Simulation summary

According to transition-state theory on optB88-vdW//r2SCAN+rVV10, trimethylaluminium adsorbed on a full inhibitor layer of bis(dimethylamino)dimethylsilane (bound by SiMe2(NMe2)2 + H* → SiC4H12N* + C2H7N; 2.1 per nm²), less one molecule per cell, on amorphous SiO2 surface with an OH density of 4.1 nm⁻² (simulation cell cross-section 1.45 nm²) (remark: not checked against measurements; one patch of a glass that a learned potential made; the reference layer relaxed to a lower form; the slab has a lower form; with estimated vibrations) has a Arrhenius activation energy of molecular desorption (250 °C) of 1.12 eV, a log10 of the rate constant of molecular desorption in s⁻¹ (150 °C) of 4.3, a log10 of the rate constant of molecular desorption in s⁻¹ (250 °C) of 6.9 and a log10 of the rate constant of molecular desorption in s⁻¹ (350 °C) of 8.6.
According to transition-state theory on ωB97M-V//r2SCAN+rVV10, H2O adsorbed on a full inhibitor layer of butanethiol (bound by BuSH + OH* → C4H9S* + H2O; 3.3 per nm²) on amorphous HfO2 surface with an OH density of 6.7 nm⁻² (simulation cell cross-section 1.19 nm²) (remark: r2SCAN+rVV10 missed its lab check on layers' densities and losses; one patch of a glass that a learned potential made) has a Arrhenius activation energy of molecular desorption (250 °C) of 0.58 eV, a log10 of the rate constant of molecular desorption in s⁻¹ (150 °C) of 9.3, a log10 of the rate constant of molecular desorption in s⁻¹ (250 °C) of 10.6, a log10 of the rate constant of molecular desorption in s⁻¹ (350 °C) of 11.5 and a log10 of the rate constant of molecular desorption in s⁻¹ (450 °C) of 12.1.
At the transition-state theory on optB88-vdW//r2SCAN+rVV10 level, methoxo(methyl)bis(methylcyclopentadienyl)hafnium adsorbed on a full inhibitor layer of acetylacetone (enol) (bound by Hacac → C5H7O2* + ½ H2; 2.7 per nm²) on clean W(110) (simulation cell cross-section 1.48 nm²) (remark: not checked against measurements; with estimated vibrations) shows a Arrhenius activation energy of molecular desorption (250 °C) of 0.87 eV, a log10 of the rate constant of molecular desorption in s⁻¹ (150 °C) of 8.4, a log10 of the rate constant of molecular desorption in s⁻¹ (250 °C) of 10.4 and a log10 of the rate constant of molecular desorption in s⁻¹ (350 °C) of 11.7.
According to transition-state theory on optB88-vdW//r2SCAN+rVV10, (1-ethyl-1,4-cyclohexadiene)(ethylbenzene)ruthenium adsorbed on a full inhibitor layer of (dimethylamino)trimethylsilane (bound by SiMe3(NMe2) → SiC5H14N* + ½ H2; 1.9 per nm²), less one molecule per cell, on bare Ru(0001) (1.57 nm² cell) (remark: not checked against measurements; with estimated vibrations) has a Arrhenius activation energy of molecular desorption (250 °C) of 1.28 eV, a log10 of the rate constant of molecular desorption in s⁻¹ (150 °C) of 1.9, a log10 of the rate constant of molecular desorption in s⁻¹ (250 °C) of 4.8 and a log10 of the rate constant of molecular desorption in s⁻¹ (350 °C) of 6.8.
At the transition-state theory on r2SCAN+rVV10 level, Mo(CO)6 adsorbed on a full inhibitor layer of 2,2,6,6-tetramethyl-3,5-heptanedione (enol) (bound by Hthd + NH2* → C11H19O2* + NH3; 1.7 per nm²), less one molecule per cell, on non-crystalline Si3N4 with 4.3 surface NH2 and 4.3 surface NH per square nanometer (simulation cell cross-section 1.16 nm²) (remark: not checked against measurements; one patch of a glass that a learned potential made; the reference layer relaxed to a lower form; the slab has a lower form; with estimated vibrations) shows a Arrhenius activation energy of molecular desorption (250 °C) of 0.55 eV, a log10 of the prefactor of molecular desorption in s⁻¹ (250 °C) of 16.4, a log10 of the rate constant of molecular desorption in s⁻¹ (150 °C) of 9.9, a log10 of the rate constant of molecular desorption in s⁻¹ (250 °C) of 11.2 and a log10 of the rate constant of molecular desorption in s⁻¹ (350 °C) of 12.0.
At the transition-state theory on rev-vdW-DF2//r2SCAN+rVV10 level, MoOCl4 adsorbed on a full inhibitor layer of (dimethylamino)trimethylsilane (bound by SiMe3(NMe2) → SiC5H14N* + ½ H2; 2.0 per nm²) on clean Mo(110) (simulation cell cross-section 1.54 nm²) (remark: not checked against measurements; the inhibitors move aside, over an unknown barrier; with estimated vibrations) shows a Arrhenius activation energy of molecular desorption (400 °C) of 2.79 eV, a log10 of the rate constant of molecular desorption in s⁻¹ (250 °C) of -9.3, a log10 of the rate constant of molecular desorption in s⁻¹ (400 °C) of -3.3 and a log10 of the rate constant of molecular desorption in s⁻¹ (550 °C) of 0.5.
According to transition-state theory on optB88-vdW//r2SCAN+rVV10, Mo(CO)6 adsorbed on a full inhibitor layer of butylphosphonic acid (bound by BuPO3H2 + OH* → PC4H10O3* + H2O; 5.4 per nm²) on amorphous Al2O3 with 7.2 OH per nm² (1.11 nm² cell) (remark: not checked against measurements; one patch of a glass that a learned potential made; the reference layer relaxed to a lower form; the slab has a lower form; with estimated vibrations) has a Arrhenius activation energy of molecular desorption (250 °C) of 0.53 eV, a log10 of the rate constant of molecular desorption in s⁻¹ (150 °C) of 10.1, a log10 of the rate constant of molecular desorption in s⁻¹ (250 °C) of 11.3 and a log10 of the rate constant of molecular desorption in s⁻¹ (350 °C) of 12.1.
According to transition-state theory on r2SCAN+rVV10, WF6 adsorbed on a full inhibitor layer of acetylacetone (enol) (bound by Hacac → C5H7O2* + ½ H2; 3.4 per nm²) on bare TiN(100) surface (simulation cell cross-section 1.78 nm²) (remark: not checked against measurements; each molecule is taken to wait as the bound ion; its electronic state is in doubt; the adsorbed precursor is ionized, so this holds only at about one per cell; with estimated vibrations) has a Arrhenius activation energy of molecular desorption (400 °C) of 1.15 eV, a log10 of the prefactor of molecular desorption in s⁻¹ (400 °C) of 15.5, a log10 of the rate constant of molecular desorption in s⁻¹ (250 °C) of 4.3, a log10 of the rate constant of molecular desorption in s⁻¹ (400 °C) of 6.8 and a log10 of the rate constant of molecular desorption in s⁻¹ (550 °C) of 8.4.